DFT results

* reaction W((CH3)3CN)2(N(CH3)2)2(g) + 6 (CH3)3CNH2(g) → W(s) + 12 CH3CH2CH3(g) + 5 N2(g): r2SCAN+rVV10//rev-vdW-DF2 (remark: this method missed its lab check, putting depositions too far uphill) reaction energy (electronic) -1.13 eV, ΔG_rxn (200 °C, each gas at 1 bar) -9.32 eV, ΔG_rxn (300 °C, each gas at 1 bar) -10.85 eV, ΔG_rxn (400 °C, each gas at 1 bar) -12.36 eV
* reaction Ru(tmm)(CO)3(g) + 26/9 O3(g) → Ru(s) + 4 CO2(g) + 3 CO(g) + 7/3 H2(g) + 2/3 H2O(g), tmm: trimethylenemethane: optB88-vdW//rev-vdW-DF2 (remark: this method missed its lab check, putting depositions too far uphill) reaction energy (electronic) -19.17 eV, ΔG_rxn (200 °C, each gas at 1 bar) -23.49 eV, ΔG_rxn (300 °C, each gas at 1 bar) -24.30 eV, ΔG_rxn (400 °C, each gas at 1 bar) -25.11 eV
* reaction Mo(C6H6)2(g) + 4 SiH2I2(g) → MoSi2(s) + 2 C6H6(g) + 2 SiI4(g) + 4 H2(g): optB88-vdW//rev-vdW-DF2 (remark: this method missed its lab check, putting depositions too far uphill) reaction energy (electronic) -2.96 eV, ΔG_rxn (200 °C, each gas at 1 bar) -4.39 eV, ΔG_rxn (300 °C, each gas at 1 bar) -4.67 eV, ΔG_rxn (400 °C, each gas at 1 bar) -4.95 eV
* Co(CH2CHCH2)(CO)3(g) + 3 HCOOH(g) → Co(s) + 9 CO(g) + (11/2) H2(g): optB88-vdW//rev-vdW-DF2 (remark: this method missed its lab check, putting depositions too far uphill) reaction energy (electronic) 9.23 eV, ΔG_rxn (200 °C, each gas at 1 bar) 0.82 eV, ΔG_rxn (300 °C, each gas at 1 bar) -0.61 eV, ΔG_rxn (400 °C, each gas at 1 bar) -2.04 eV